First-principles data

With r2SCAN+rVV10, we obtain for MgNiCu2Sb2 in I212121 a heat of formation of -0.18 eV per atom.
With DFT-r2SCAN, we obtain for Co4 Fe1 Ge1 in #67 a shear modulus of 92 GPa and an elastic modulus of 238 GPa.
With DFT-r2SCAN, we obtain for a S3 Sc1 Y1(130) slab in #63 a specific surface energy of 0.69 J m-2.
Calculations on Li2 O6 Te1 Zr1 in #146 with DFT-r2SCAN yield a heat of formation of -2.30 eV per atom.
Calculations on a K3 S15 Sc7 Zr3(152) slab in #8 with DFT-PBEsol yield a specific surface energy of 0.52 J m-2.
With DFT-r2SCAN, we obtain for La3 N6 Ta2 in #139 a magnetic moment of 0.00 Bohr magnetons per atom.
With DFT-r2SCAN, we obtain for a N4 Sc5 Zr1(100) slab in #12 a specific surface energy of 1.22 J m-2.
Calculations on an In2 N1 Zr6(311) slab in #225 with DFT-r2SCAN yield a specific surface energy of 1.75 J m-2.
With DFT-r2SCAN, we obtain for B1 Ni1 Pt2 in #62 a mass density of 15.97 g/cm3, a decomposition energy ΔE_d (compound minus competing phases) of 81 meV/atom, an E_coh per atom of 5.72 eV per atom and an electronic density of states at the Fermi level N(E_F) of 0.58 per eV per atom.
Calculations on Ba1 Nb8 O14 in #55 with DFT-HSE06 yield a computed E_g^dir of 0.90 eV, a mass density of 6.46 g/cm3 and a decomposition energy ΔE_d (compound minus competing phases) of -26 meV/atom.
With DFT-r2SCAN, we obtain for Fe2 Ir3 in #166 a shear modulus of 140 GPa and an elastic modulus of 359 GPa.
With DFT-r2SCAN, we obtain for Al4 C14 Nb4 Si7 in #156 a volume per atom of 10.9 Å^3/atom.
With PBEsol, with faces that a learned potential relaxed and DFT didn't, we obtain for Cs2 Mg1 S2 Se2 Sn1 in #18 an E_form of a 5 nm particle from MLFF-relaxed slabs not re-relaxed in DFT of -0.918 eV per atom.
With DFT-r2SCAN, we obtain for Ba1 K1 Si1 Te3 in #12 a computed band gap of 2.23 eV.
Calculations on Ca1 O5 Rb1 Re1 in #63 with DFT-r2SCAN yield a percentage of total facet area from the dominant form in the equilibrium morphology of 74 %, a flatness of the minimum-surface-energy crystal shape of 6.65, a particle elongation (Gibbs–Wulff construction) of 1 and a formation energy ΔE_f for a 5 nm crystallite of -2.293 eV per atom.
Calculations on a Mo1 N2 Ta1(10-11) slab in #156 with DFT-r2SCAN yield a specific surface energy of 2.72 J m-2.
With DFT-r2SCAN, we obtain for a C2 Hf6 N5(0001) slab in #166 a workfunction of 6.75 eV.
Calculations on Pt5SnP in P4/mmm with DFT-r2SCAN yield a volume per atom of 15.9 Å^3/atom.
Calculations on an oxygen monovacancy in praseodymium orthoaluminate (PrAlO3) in #140 with the study of a defect (r2SCAN, against HSE06's band edges) yield an E_f(V_O) at E_F = E_VBM + E_g/2 in the O-poor limit of -1.59 eV.
Calculations on Sc4GeSi2Te in Cmcm with r2SCAN+rVV10 yield an E_coh per atom of 5.14 eV per atom and an electronic density of states at the Fermi level N(E_F) of 0.478 per eV per atom.
Calculations on a Hg5 La2 Sn3(010) slab in #65 with the study of adsorption in HSE06+D4 (starting from r2SCAN's structures) yield a ΔE_O* (HSE06+D4) of 0.96 eV.
Calculations on the (11-1) surface of Cs6Pb5InBr18 in P-1 with r2SCAN+rVV10 yield a specific surface energy of 0.23 J m-2.
Calculations on Ba4Ir6O19 in I23 with DFT-r2SCAN yield a volume per atom of 14.5 Å^3/atom.
Calculations on Al6 P4 Se8 Si1 Zn3 in #121 with DFT-r2SCAN yield a volume per atom of 22.4 Å^3/atom.